Calculations on the lithium zinc aluminum oxide LiZn2AlO4 [I-42m] with DFT (PBEsol) yield a bulk modulus of 122 GPa.
Calculations on RbCu3O2 [P-3m1] with DFT (PBEsol) yield an elastic Debye temperature of 171.6 K.
With DFT (PBEsol), we obtain for the cesium potassium fluoride CsK2F3 [P-3m1] an energy of formation of -2.68 eV/atom.
Calculations on Mg2Mn5Se2Te5 [R3m] with DFT (PBEsol) (remark: not the ground state) yield a net moment of 1.76 μB/atom.
Calculations on the Sc-Zr-Ru-Co compound ScZrRuCo [P4mm] (-1.2% (100) biaxial strain) with hybrid DFT (HSE06) (remark: doubtful) yield a mean Fermi velocity of 5.209 10⁵ m/s.
Calculations on BeCd3S2Se2 [R3m] with DFT (PBEsol) yield a lowest optical phonon at the zone centre (negative if imaginary) of 28.78 cm⁻¹.
With GAM, we obtain for Sc2Se2Te [Immm] (remark: doubtful) a mean electron mass of 0.93 m_e.
With hybrid DFT (HSE06), we obtain for ZnGa2SeSTe2 [P1] (-1% biaxial strain in the (100) plane) a computed smallest direct gap of 2.184 eV.
Calculations on Se5Sn2TeZr [Cm] with rVV10 yield a volume of 27.9 Å³/atom.
With rev-vdW-DF2, we obtain for CrB-type NbB [Cmcm] (+3% shear strain between [001] and [010]) a density of states within about 0.2 eV of the Fermi level of 0.242 states/eV per atom, a mean Fermi velocity of 5.905 10⁵ m/s, an energy relative to the unstrained cell of 6.020 meV/atom and a shear stress of 5.560 GPa.
With hybrid DFT (HSE06), we obtain for ZrRh3 [R-3m] a density of states within about 0.4 eV of the Fermi level of 0.569 states/eV per atom and a highest zone-centre vibration of the computed cell of 235.4 cm⁻¹.
Calculations on the rubidium bismuth telluride RbBiTe2 [R-3m] with DFT (PBEsol) (remark: without LO-TO splitting) yield a top optical phonon of 129 cm-1.
With GW (G0W0@r2SCAN), we obtain for As6B7N [I-4m2] a computed smallest direct gap of 0.971 eV.
With DFT (PBEsol), we obtain for BaCaGeS4 [P21/m] a mean electronic relative permittivity of 5.406 and a long-wavelength refractive index (mean over directions) of 2.325.
With SCAN+rVV10, we obtain for In2S (indium(I) sulfide) [P-3m1] a volume of 25.1 Å³/atom.
With hybrid DFT (HSE06), we obtain for GeO5Sc2 [Cmc21] a lowest optical phonon at the zone centre (negative if imaginary) of 67.41 cm⁻¹.